DFT results

ferroelectric LiTaO3 (space group R3c)
functional: HSEsol
theoretical widest DOS gap near the Fermi level E_F: 5.353 eV
theoretical HOMO-LUMO energy gap ΔE_HL: 5.353 eV
experiment: band gap 4.7 eV

Al3RhNb2 (space group #194), Nb_Al⁰ center, 36-atom cell, from the pure elements
functional: MACE-MPA-0 (machine-learned potential)
formation enthalpy: 1.38 eV